Simulation summary

In the lab, Mo2N (cubic, Fm-3m) shows a density of 9.46 g/cm³ (298 K). According to r²SCAN, Mo2N [P6_3/mmc] (remark: elastically unstable) has a calculated density of 9.48 g cm⁻³.
According to r²SCAN, KGd(CO3)F2 [Fddd] has a calculated density of 4.59 g cm⁻³.
According to r²SCAN, Ti5Mn2Ga [I4/mmm] has a calculated density of 5.81 g cm⁻³.
At the r²SCAN level, PdCrO4 [I4_1md] (remark: elastically unstable) shows a calculated density of 6.16 g cm⁻³.
According to r²SCAN+rVV10, Ba3UVS6 [R-3c] has a calculated density of 5.26 g cm⁻³.
At the r²SCAN level, AgPt2F11 [I4/mcm] shows a calculated density of 5.76 g cm⁻³.
At the r²SCAN+U level, Sr2MnTaO6 [I4/mmm] shows a calculated density of 6.69 g cm⁻³.
According to r²SCAN, La6RuZn2 [Amm2] has a calculated density of 6.75 g cm⁻³.
At the r²SCAN level, In2ZrF11 [Ibam] shows a calculated density of 4.46 g cm⁻³.
At the r²SCAN level, La4SiSb [C2/c] shows a calculated density of 6.20 g cm⁻³.
According to r²SCAN+rVV10, Ag4BiF7 [C2/m] has a calculated density of 7.04 g cm⁻³.
At the r²SCAN level, Ba4Ta2O9 [C2/c] shows a calculated density of 7.02 g cm⁻³.
According to r²SCAN, In6Ga [C2/m] (remark: elastically unstable) has a calculated density of 7.02 g cm⁻³.
Measurements on KPO3 (phase not stated) find a density of 2.392 g/cm³. At the r²SCAN level, KPO3 [Pnma] shows a calculated density of 2.43 g cm⁻³.
According to r²SCAN, Sr3Ag [Pnma] has a calculated density of 3.58 g cm⁻³.
At the r²SCAN+U level, CuCoPdO4 [Imma] shows a calculated density of 6.79 g cm⁻³.